Computed values

[PBEsol] cubic Mn₄Co₃NiAl₄Si₄ [P4̄3m] (remark: doubtful: it includes the strain energy of another functional's geometry): mixing enthalpy with respect to F4̄3m MnCoAlSi and F4̄3m MnNiAlSi = -13.22 meV atom⁻¹
[PBEsol] InAs, neutral lithium at an interstitial site, 32-atom supercell, In-rich conditions: defect formation energy = -0.20 eV
[r2SCAN] tetragonal ordered Al₀.₅Ga₀.₅P [P4̄m2], neutral antisite phosphorus on the gallium sublattice, pure-element reservoirs, 32-atom supercell (remark: doubtful: it includes the strain energy of another functional's geometry): defect formation energy = 3.02 eV
[PBEsol] trigonal Zr₄Al₂CS [P3̄m1], phosphorus substituting for carbon, on 1 of 4 sublattice sites: substitutional energy = -0.42 eV
[r2SCAN] W2MoSi6 [C222], (001) surface, 19.9 Å film (remark: doubtful: it includes the strain energy of another functional's geometry): surface energy γ = 2.12 J m⁻²
[vdW-DF-cx] orthorhombic CoSBr [Pmmn]: volume per atom = 19.4 Å^3/atom
[PBE] monoclinic Li₂VO₃ (010) [Cc], 8.5 Å thick layer: maximum site-projected spin moment = 1.329 μB
[PBE+D3(BJ)] rhombohedral Cs₂O (112̄0) [R3̄m], 4.3 Å thick layer: valence band maximum below the vacuum level = 2.10 eV
[PBEsol] beta-tin-type InSb [I-4m2], Hg substituting for In, under -1% of biaxial strain in the (001) plane, 25% Hg: lattice parameter a = 5.750 Å, c-axis lattice parameter = 3.161 Å, average distance from the dopant site to its 6 nearest neighbors = 3.023 Å, change in cell volume per atom = -0.973 %
[LDA] δ-Pd₂Al₃ [P3̄m1], neutral antisite aluminum on the palladium sublattice, 30-atom supercell, Pd-rich conditions (remark: doubtful: it includes the strain energy of another functional's geometry): defect formation energy = 3.41 eV
[rSCAN] orthorhombic GaAlPAs [Pmm2], neutral antisite gallium on the arsenic sublattice, 32-atom simulation cell (remark: doubtful): net spin magnetic moment per cell = 0.222 μB, maximum site-projected spin moment = 0.048 μB
[PBE] trigonal Pb₃C₂Ge [P3m1]: volume per atom = 23.4 Å^3/atom
[PBE] Li2SrNb2O7 [Cmcm], neutral H interstitial, 24-atom cell: largest host-atom relaxation distance = 0.435 Å
[PBEsol] Pb2Si3Ge5 [I-4m2]: lattice parameter a = 4.101 Å, c-axis lattice parameter = 29.60 Å, crystallographic density Dx = 5.750 g/cm^3, mean nearest-neighbour (NN) spacing = 2.485 Å, mean nearest-neighbour (NN) distance of lead for a coordination number of 4 = 2.672 Å
[r2SCAN] FeOCl [P2/c]: maximum site-projected spin moment = 3.942 μB
[PBE0@PBE] hexagonal BN [P6̄m2], free-standing 2D crystal, 3-layer slab: electron affinity χ = 0.52 eV [measured: BN (cubic, F-43m): electron affinity -0.3 eV]
[PBE] ScGa2Al3N6 [C2/m]: calculated minimum direct band gap = 2.975 eV
[PBEsol] K2NaLiTa4O12 [Amm2]: average electron effective mass = 0.46 m_e
[PBEsol] trigonal ordered GaP₀.₅Sb₀.₅ [P3m1], silicon substituting for gallium (next to 3 P and 1 Sb), on 1 of 18 sublattice sites: substitutional energy = 1.26 eV
[rSCAN] AgPb [Pm-3m]: DOS within ~0.4 eV of EF = 0.321 states/eV per atom, enthalpy of mixing ΔH_mix with respect to pure Im3̄m lead and Im3̄m silver = 85.94 meV atom⁻¹
[PBE] monoclinic AuAlS₃ (010) [Cc], 5.6 Å thick layer (remark: doubtful: it includes the strain energy of another functional's geometry): surface energy γ = 0.21 J m⁻²
[MACE-MPA-0 (machine-learned potential)] cubic ordered Li₂Se₀.₂₅S₀.₇₅ [Pm3̄m]: VRH shear modulus G = 29.95 GPa, E_Hill = 70.20 GPa, maximum phonon frequency at Γ (simulation cell) = 445.7 cm^-1, mixing enthalpy with respect to Fm3̄m Li₂Se and Fm3̄m Li₂S = 7.187 meV atom⁻¹, VRH Poisson's ratio = 0.172, polycrystalline longitudinal sound velocity = 6.223 km/s
[SevenNet-l3i5 (machine-learned potential)] monoclinic LiLa₂TaO₆ (010) [P2₁/c], 11.5 Å thick layer: surface energy γ = 0.92 J m⁻²
[PBEsol] orthorhombic CuTaS₃ (001) [Pnma], 17.5 Å thick layer: valence band maximum below the vacuum level = 5.54 eV
[PBE] orthorhombic TaWN₂ [Imm2], neutral missing nitrogen atom, 32-atom simulation cell: average nearest-neighbor outward relaxation at the defect site = -0.018 Å, largest host-atom relaxation distance = 0.104 Å
[r2SCAN] SrPbNb2O6 [Fm-3m], Sb substituting for Pb, 1 in 4 (remark: doubtful: the cell's symmetry or starting geometry may have kept it from a lower structure): substitutional energy = 2.75 eV
[PET-OMat-S (machine-learned potential)] hexagonal WVS₄ [P6̄m2], neutral missing tungsten atom, pure-element reservoirs, 24-atom supercell (remark: doubtful: it includes the strain energy of another functional's geometry): defect formation energy = 6.15 eV
[r2SCAN] WZ InP (101̄0), 7.2 Å thick layer (remark: doubtful: it includes the strain energy of another functional's geometry): surface energy γ = 0.62 J m⁻² [measured: InP (F-43m): surface energy 0.86 J/m² ((110) face, fracture surface energy)]
[PBEsol] orthorhombic Ag₆LiInS₄ [I222]: ΔEf = -0.20 eV/atom
[MACE-MPA-0 (machine-learned potential)] tetragonal Ge₃C [P4̄m2], neutral missing germanium atom (next to 2 C and 2 Ge), 32-atom supercell, Ge-rich conditions (remark: doubtful: it relaxed to a cell whose proportions differ from the given one's by over 8%): defect formation energy = 0.79 eV
[PBE] LaIrSi3 [I4mm], (100) surface, 8.6 Å film: DOS within ~0.2 eV of EF = 0.477 states/eV per atom
[PET-OMAD-S (machine-learned potential)] Sn4As3 [R-3m], neutral Sn vacancy (3-fold site), 28-atom cell, Sn-rich: defect formation energy = 1.06 eV